Simulation summary

BiSbS3 (R3m) by PBE+D3(BJ) => shear modulus (Hill average) 24.86 GPa, Young's modulus (Hill average) 61.26 GPa, elastic constant C11 97.99 GPa, elastic constant C12 27.51 GPa, elastic constant C13 21.24 GPa
VNbCN (Pmm2) by DFT (PBE) => density 6.963 g/cm³, mean distance to the nearest neighbour 2.159 Å, lattice constant a 2.772 Å, lattice constant b 2.917 Å, lattice constant c 5.011 Å, mean distance from the V site to its 6 nearest neighbours 2.148 Å
Ge2As2Te5 (P-3m1), -1.5% uniaxial strain parallel to [11-20] by rev-vdW-DF2 => volume 27 Å³ per atom
CSi5 (P-6m2) by r2SCAN meta-GGA => formation energy 0.3 eV per atom
barium magnesium niobate (P-3m1), 2.5 GPa by HSE06@PBE => calculated band gap 4.7 eV
BiVSe4 (bismuth vanadium selenide) (Cm) by SCAN => density of states within about 0.2 eV of the Fermi level 0.392 states/eV per atom
TiSn2Si3O12 (P2), +1% biaxial strain in the (100) plane by DFT (PBEsol) => lattice constant a 5.721 Å, lattice constant b 5.159 Å, lattice constant c 9.367 Å, density 3.374 g/cm³, mean distance to the nearest neighbour 1.692 Å, shortest distance from Ti to its first shell of neighbours 1.797 Å
Zr2PbSiO8 (I-4m2), +2.4% uniaxial strain along [001] by DFT (PBEsol) => volume 12 Å³ per atom
Cd2PI (R3m), -1.5% equibiaxial strain in (0001) by PBE+D3(BJ) => energy relative to the unstrained cell 4.577 meV/atom, mean in-plane stress, positive in tension -1.640 GPa
Ga2NP (P-4m2) by DFT (PBE) => lattice constant a 3.586 Å, lattice constant c 9.866 Å, density 4.827 g/cm³, mean distance to the nearest neighbour 2.149 Å
CsK2MnF6 (cesium potassium manganese fluoride) (I4/mmm) by PBE+U => largest spin moment on one atom 3.820 μB
FePtNi2 intermetallic (Pmmm), +1.6% biaxial strain parallel to (001), zero out-of-plane strain by r2SCAN meta-GGA => calculated band gap 0.0 eV